{"formula": "diamond cubic silicon", "case": "nearest-neighbor Bi(Si)–S(Si) pair, charge state +1, C_3v symmetry", "xc": "r²SCAN", "mean bond length d_S–Si from the defect S to its 3 nearest Si atoms (64-atom host supercell, 1×1×1 k-mesh) [angstrom]": 2.299, "net integrated spin magnetization [Bohr magnetons]": 0}
{"formula": "4H-silicon carbide", "sg": "No. 186", "case": "nearest-neighbor S(C)–S(C) pair, 4H, q = +1, Cs symmetry", "xc": "PBEsol at r2SCAN's lattice", "mean S–Si distance (defect S to 3 Si neighbours) [angstrom]": 2.169}